Crystal & Symmetry & System & Method & Remark & Result \\
\hline
delafossite AgInO$_{2}$ & R-3m, #166 & iron-on-indium substitution, Fe doping level: 25% & TPSS & - & total magnetization of the cell 5 μ_B; maximum local spin moment 4.018 μ_B \\
K2YSbS4 & P2/m & neutral Sb-on-S antisite (next to 2 Sb and 1 Y), 32-atom cell & r²SCAN & - & total magnetization of the cell 1 μ_B; maximum local spin moment 0.162 μ_B \\
HfCo4Ag & F-43m & Rh substituting for Co, 1 in 16 & GGA-PBEsol & doubtful & total magnetization of the cell 17.39 μ_B \\
Cu$_{2}$S$_{4}$SnZn & Pmn2$_{1}$, #31 & iodine-on-sulfur substitution (site 3 of 3), substitution level 1/16 & GGA-PBEsol & doubtful: two programs disagree under PBEsol & total magnetization of the cell 0.918 μ_B \\
thortveitite-type Ge$_{2}$O$_{7}$Sc$_{2}$ & - & titanium-on-scandium substitution, substitution level 1/6 & HSE & - & total magnetization of the cell 1 μ_B; maximum local spin moment 0.731 μ_B \\
α-PbO & P4/nmm & Ag substituting for Pb, 6.25% Ag & r2SCAN+D3(BJ) & - & total magnetization of the cell 1 μ_B; maximum local spin moment 0.406 μ_B \\
Sr2YAsO6 & R-3 & Si substituting for As, 1 in 4 & AK13 & - & total magnetization of the cell 1.003 μ_B; maximum local spin moment 0.119 μ_B \\
GaHf$_{2}$Mn$_{3}$ & R-3m, #166 & neutral manganese-on-gallium antisite, simulation box of 24 atoms & HSE & doubtful & total magnetization of the cell 33.44 μ_B \\
O$_{4}$PuSr & R-3m, #166 & neutral plutonium-on-strontium antisite, simulation box of 24 atoms & HSE & - & total magnetization of the cell 14 μ_B; maximum local spin moment 3.039 μ_B \\
Br$_{6}$CaIn$_{2}$Pb & R3, #146 & neutral indium vacancy (site 2 of 2), simulation box of 30 atoms & PBEsol+SOC & - & total magnetization of the cell 0.999 μ_B; maximum local spin moment 0.332 μ_B; largest magnitude of the atomic orbital moment μ$_{L}$ 0.004 μ_B \\
3R-CuInO$_{2}$ & - & ruthenium-on-indium substitution, substitution level 1/7 & GGA-PBEsol & - & total magnetization of the cell 1.074 μ_B; maximum local spin moment 0.839 μ_B \\
NaAgF2 & R-3m & Hg substituting for Na, 1 in 7 & r2SCAN+D4 & doubtful & total magnetization of the cell 0.481 μ_B; maximum local spin moment 0.103 μ_B \\